Calculated properties

Q: What does r²SCAN+rVV10 with HSE06 band edges give for Fm-3m KF(100) on P-4m2 Si3Ge(110) [diamond structure (100)]?
A: The valence offset (film less substrate) is -6.60 eV and the conduction offset (film less substrate) is 0.977 eV.

Task: estimate the DFT-r2SCAN result for Co2FeAl (Fm-3m).
Answer: strain at the best simple match to GaAs(001) that keeps its symmetry 0.1 %

Task: estimate the r²SCAN+rVV10 result for cubic NaCl (100)/rhombohedral Bi<sub>2</sub>Te<sub>3</sub> (0001).
Answer: work of separation 0.218 J/m², shortest distance across 3.40 Å and interface dipole 0.0220 eV

Task: estimate the r²SCAN+rVV10 result for Ti<sub>2</sub>ReCo (Fm-3m) (partner: MgO(001)).
Answer: work of adhesion to MgO(001) by r2SCAN+rVV10 2.42 J/m² and wetting ratio with MgO(001) by r2SCAN+rVV10 0.34

Task: estimate the DFT-r2SCAN result for Hf<sub>6</sub>CoGeSb (P-6).
Answer: mass that the first step takes up as Mg 0.9 %

Task: estimate the r²SCAN+rVV10 with HSE06 band edges result for a tetragonal Pt<sub>3</sub>Ge (101)/β-BeO<sub>2</sub>H<sub>2</sub> (101) stack (remark: this method failed a lab check: a barrier's change between two metals on one substrate).
Answer: electron barrier 3.37 eV and hole barrier 4.23 eV

Task: estimate the r²SCAN+rVV10 result for fcc Al (111)/antifluorite K<sub>2</sub>Te (111), lattice match 2.
Answer: shortest distance across 3.24 Å and interface dipole 2.34 eV

Task: estimate the r²SCAN+rVV10 with HSE06 band edges result for orthorhombic PbZrO<sub>3</sub> (001)/tetragonal KN<sub>3</sub> (001).
Answer: valence offset (film less substrate) 1.31 eV and conduction offset (film less substrate) -0.679 eV

Q: What does r²SCAN+rVV10 give for cubic SrF<sub>2</sub> (110)/tetragonal BaTiO<sub>3</sub> (110), lattice match 3?
A: The work of separation is 1.05 J/m², the shortest distance across is 2.08 Å and the interface dipole is -1.72 eV.

Task: estimate the DFT-r2SCAN result for the Al host with Ni solute at T = 600 K.
Answer: free energy of segregation to grain boundaries -0.637 eV, segregation energy at the deepest site -0.988 eV and volume added per dissolved atom -9.05 Å³

Q: What does HSE06 with spin–orbit coupling give for the GaSb<sub>0.9375</sub>As<sub>0.0625</sub>/AlSb<sub>0.5</sub>As<sub>0.5</sub> heterojunction, (001) orientation, at the in-plane lattice constant of GaSb?
A: The electron barrier from the first layer into the second is 0.221 eV, the hole barrier from the first layer into the second is 0.599 eV, the calculated first layer's gap is 0.500 eV and the calculated second layer's gap is 1.32 eV.

Task: estimate the HSE06 with spin–orbit coupling result for the Ge<sub>0.875</sub>Si<sub>0.125</sub>/Ge<sub>0.09375</sub>Si<sub>0.90625</sub> heterojunction, (001) orientation, at the in-plane lattice constant of Si<sub>0.25</sub>Ge<sub>0.75</sub>.
Answer: electron barrier from the first layer into the second -0.683 eV, hole barrier from the first layer into the second 0.476 eV, calculated first layer's gap 0.856 eV and calculated second layer's gap 0.648 eV

Task: estimate the r²SCAN+rVV10 with HSE06 band edges result for cubic BaF<sub>2</sub> (111)/rhombohedral CdCl<sub>2</sub> (0001).
Answer: valence offset (film less substrate) 0.171 eV and conduction offset (film less substrate) 4.14 eV

Q: What does r²SCAN+rVV10 with HSE06 band edges give for cubic Y<sub>3</sub>Al<sub>5</sub>O<sub>12</sub> (110)/SiC (110) (F-43m)?
A: The valence offset (film less substrate) is -2.56 eV and the conduction offset (film less substrate) is 1.47 eV.

Q: What does DFT-r2SCAN give for rocksalt protactinium mononitride?
A: The formation energy is -1.8 eV/atom.

Task: estimate the r²SCAN+rVV10 result for hexagonal AlN (11-20)/cubic C (110).
Answer: shortest distance across 1.45 Å